{"formula": "Al0.75Mg0.25O1.375 glass", "xc": "r2SCAN+rVV10", "remark": "a learned potential made the glass", "density [g/cm³]": 3.019, "Young's modulus of elasticity [GPa]": 138, "average cation coordination number": 4.51, "mean bond length [Å]": 1.854, "energy of formation from the elements [eV/atom]": -3.16}
{"formula": "Te0.8Ge0.2 glass", "xc": "r2SCAN+rVV10", "remark": "a learned potential made the glass", "density [g/cm³]": 5.435, "Young's modulus of elasticity [GPa]": 19.1, "average coordination number Z": 2.53, "mean bond length [Å]": 2.721, "energy of formation from the elements [eV/atom]": 0.0788}
{"formula": "Si–C–N–H glass (46 at.% Si, 11 at.% C, 28 at.% N and 15 at.% H, 2.765 g/cm3)", "xc": "r2SCAN with HSE06's shift", "remark": "a learned potential made the glass; this method failed a lab check: refractive index", "refractive index (633 nm)": 2.656}
{"formula": "Si0.81Ca0.19OxNy glass (N/(N+O) = 0.16)", "xc": "r2SCAN with HSE06's shift", "remark": "a learned potential made the glass", "calculated Tauc-plot optical bandgap [eV]": 5.77, "refractive index (633 nm)": 1.604}
{"formula": "Si0.65Al0.3B0.05OxNy glass (N/(N+O) = 0.44)", "xc": "r2SCAN+rVV10", "remark": "a learned potential made the glass", "density [g/cm³]": 2.828, "Young's modulus of elasticity [GPa]": 158, "average cation coordination number": 4.04, "mean bond length [Å]": 1.729, "energy of formation from the elements [eV/atom]": -2.10}
{"formula": "B64N36 glass (2.437 g/cm3)", "xc": "r2SCAN", "remark": "a learned potential made the glass", "low-frequency dielectric constant": 11.1}
{"formula": "Zr0.65Lu0.35O1.825 glass", "xc": "r2SCAN+rVV10", "remark": "a learned potential made the glass", "density [g/cm³]": 6.834, "Young's modulus of elasticity [GPa]": 139, "average cation coordination number": 6.43, "mean bond length [Å]": 2.174, "energy of formation from the elements [eV/atom]": -3.71}
{"formula": "amorphous Sb6Se73S21", "xc": "r2SCAN+rVV10", "remark": "a learned potential made the glass", "density [g/cm³]": 3.922, "Young's modulus of elasticity [GPa]": 12.1, "average coordination number Z": 2.06, "mean bond length [Å]": 2.346, "energy of formation from the elements [eV/atom]": 0.0695}
{"formula": "Sc0.29Hf0.27La0.27Al0.17O1.635 glass", "xc": "r2SCAN with HSE06's shift", "remark": "a learned potential made the glass", "calculated Tauc-plot optical bandgap [eV]": 5.50, "refractive index (633 nm)": 2.017}
{"formula": "Hf0.55Al0.45OxNy glass (N/(N+O) = 0.12)", "xc": "r2SCAN with HSE06's shift", "remark": "a learned potential made the glass", "calculated Tauc-plot optical bandgap [eV]": 4.56, "refractive index (633 nm)": 1.999}
{"formula": "Al0.37Nb0.34Hf0.29O1.985 glass", "xc": "r2SCAN+rVV10", "remark": "a learned potential made the glass", "density [g/cm³]": 5.456, "Young's modulus of elasticity [GPa]": 105, "average cation coordination number": 5.45, "mean bond length [Å]": 1.967, "energy of formation from the elements [eV/atom]": -3.20}
{"formula": "Hf0.55Lu0.34Al0.11O1.775 glass", "xc": "r2SCAN with HSE06's shift", "remark": "a learned potential made the glass", "calculated Tauc-plot optical bandgap [eV]": 5.54, "refractive index (633 nm)": 1.994}
{"formula": "amorphous La61Al39 oxynitride with 5% N", "xc": "r2SCAN with HSE06's shift", "remark": "a learned potential made the glass", "calculated Tauc-plot optical bandgap [eV]": 4.56, "refractive index (633 nm)": 1.975}
{"formula": "Hf0.7La0.16Al0.14O1.85 glass", "xc": "r2SCAN", "remark": "a learned potential made the glass", "low-frequency dielectric constant": 18.2}
{"formula": "Si0.93Mg0.07O1.93 glass", "xc": "r2SCAN", "remark": "a learned potential made the glass", "low-frequency dielectric constant": 4.03}
{"formula": "Al0.55Si0.45OxNy glass (N/(N+O) = 0.11)", "xc": "HSE06", "remark": "a learned potential made the glass", "calculated electronic gap counting tail states [eV]": 4.98}